Calculated properties

a free-standing (111) film of 5 cation layers cut from monoclinic (P21/c) ZrO2, with 3 HCl taken up on each face per 49 Å² cell
functional: one-shot HSE06 on r2SCAN+rVV10 orbitals and geometries
remark: not checked against measurements; sensitive to the arrangement of H; the k-mesh can miss a band edge
bulk-referenced electron affinity (average of the two surfaces): 3.76 eV

a free-standing (010) film of 8 cation layers cut from non-polar orthorhombic (Pbcn) HfO2, indexed on a 4.9 × 5.7 × 5.2 Å cell, bare
functional: HSE06 on r2SCAN+rVV10 geometries
remark: not checked against measurements; the k-mesh can miss a band edge
bulk-referenced electron affinity (average of the two surfaces): 2.04 eV

T-phase (P42/nmc) Hf0.5Zr0.5O2 (110) film with 4 layers of metal ions and vacuum on both sides, indexed on a 3.6 × 3.6 × 5.2 Å cell, Hf and Zr in alternate planes, in-plane lattice relaxed, with areas as cut, bare, held to its symmetry
functional: one-shot HSE06 on r2SCAN+rVV10 orbitals and geometries
remark: not checked against measurements; keeps its phase only while its symmetry is held; the k-mesh can miss a band edge
bulk-referenced electron affinity (average of the two surfaces): 3.05 eV

c-CeO2(110) (fluorite, Fm-3m, free-standing slab, 8 cation layers), pristine surfaces, ε_biaxial = -2%
functional: one-shot HSE06 on r2SCAN+rVV10 orbitals and geometries
remark: not checked against measurements; one-shot gaps come out too wide in this compound; the k-mesh can miss a band edge
bulk-referenced electron affinity (average of the two surfaces): 1.47 eV

free-standing TiO2(001) thin film (rutile, P42/mnm, 10 cation layers), in-plane cell optimized, areas taken as A_0 (as cut), no surface passivation
functional: one-shot HSE06 on r2SCAN+rVV10 orbitals and geometries
remark: not checked against measurements; one-shot gaps come out too wide in this compound; the k-mesh can miss a band edge
E_vac − E_CBM averaged over both faces: 2.83 eV
calculated band gap E_g (counting any surface states): 4.15 eV

freestanding (11-20)-oriented film of wurtzite ZnO (P63mc, 8 cation layers thick), pristine surface
functional: r2SCAN+rVV10
remark: not checked against measurements; the k-mesh can miss a band edge
bulk-referenced electron affinity (average of the two surfaces): 5.08 eV

free-standing SnO2(001) thin film (rutile, P42/mnm, 10 cation layers), pristine surface
functional: r2SCAN+rVV10
remark: not checked against measurements; the k-mesh can miss a band edge
bulk-referenced electron affinity (average of the two surfaces): 4.83 eV